Computed values

## TiS [P63/mmc]
LDA (VWN) results
N(E) within ~0.2 eV of EF: 0.579 states/eV per atom
average Fermi velocity: 2.773 10⁵ m/s

## AuTe2I [Pmma], +4.5% shear strain between [010] and [100]
DFT-LDA results
remark: doubtful
N(E) within ~0.2 eV of EF: 0.130 states/eV per atom

## As2Pd2Sr [I4/mmm]
revTPSS results
remark: doubtful: the k-mesh, or the interpolation on it, may be too coarse
N(E) within ~0.2 eV of EF: 0.388 states/eV per atom

## Ti3AlC [Pm-3m]
r2SCAN meta-GGA results
N(E) within ~0.2 eV of EF: 0.565 states/eV per atom

## AgCu2Ni [F-43m]
DFT (PBE) results
N(E) within ~0.2 eV of EF: 0.463 states/eV per atom
average Fermi velocity: 5.719 10⁵ m/s

## ordered Sb2S1.5Te1.5 [Immm]
DFT-LDA results
N(E) within ~0.2 eV of EF: 0.604 states/eV per atom

## MnP-type chromium monophosphide [Pnma], -4.5% (100) biaxial strain
RPBE results
N(E) within ~0.2 eV of EF: 0.807 states/eV per atom
strain energy Es: 59.15 meV per atom
average in-plane stress (tensile positive): -17.85 GPa

## Au3BiIn [P2/m]
DFT (PBE) results
remark: doubtful: the k-mesh, or the interpolation on it, may be too coarse
N(E) within ~0.2 eV of EF: 0.325 states/eV per atom

## Ge2SbTe5V [P3m1], +1.6% (0001) biaxial strain, out-of-plane dimension fixed
r2SCAN meta-GGA results
N(E) within ~0.2 eV of EF: 0.400 states/eV per atom
spin polarisation near the Fermi level: 84.38 %
largest local spin magnetic moment μ_spin: 2.331 Bohr magnetons

## ZrTaMoSi6 [P2]
r2SCAN meta-GGA results
N(E) within ~0.2 eV of EF: 0.285 states/eV per atom

## CoIrNi2Si4 [Pm], +2.4% (001) biaxial strain
DFT (PBE) results
N(E) within ~0.2 eV of EF: 0.353 states/eV per atom

## La2PdNiGa4 [Amm2], -0.5% uniaxial strain along [010]
DFT (PBEsol) results
N(E) within ~0.2 eV of EF: 0.665 states/eV per atom
strain energy Es: 0.210 meV per atom
uniaxial stress σ (positive in tension): -0.656 GPa